Simulation summary

Pt2TiS2Se4 (P3m1) by DFT-r2SCAN → density of states within about 0.4 eV of the Fermi energy 0.231 states/eV per atom
HfZr2TiO8 (P-42m) by DFT-PBE → total (electronic + ionic) dielectric constant 32.5
Pd4S (P-42_1c) by DFT-PBEsol → mean atomic volume 14.4 Å3/atom
Fe2CoPd (P4/mmm) by DFT-PBE (remark: without LO-TO splitting) → highest Γ-point phonon frequency 247 1/cm
InAl2N3 (P3m1), (11-20) surface, 9.8 Å film by PET-MAD-S 1.6 (machine-learned potential) → specific surface energy 1.71 J/m²
Mo3Sb7 (Im-3m) by r²SCAN+rVV10 → density of states within about 0.4 eV of the Fermi energy 0.816 states/eV per atom
MoWSe3S, ultrathin sheet by r²SCAN+rVV10 (remark: doubtful) → ionization energy 5.40 eV
Ag4LiZn3 (Im-3m) by DFT-PBEsol (remark: doubtful) → ΔH_mix relative to AgZn (Pm-3m) and AgLi (Pm-3m) -34.15 meV per atom